DFT results

Tl₃OI (P6₃/mmc); PBEsol's harmonic phonons; zero-point renormalization of the band gap at fixed lattice parameters -65 meV; electron–phonon renormalisation of the band gap at room temperature without thermal expansion -106 meV
CsCl-type CsI; PBEsol's harmonic phonons; zero-point renormalization of the band gap at fixed lattice parameters -117 meV; electron–phonon renormalisation of the band gap at room temperature without thermal expansion -408 meV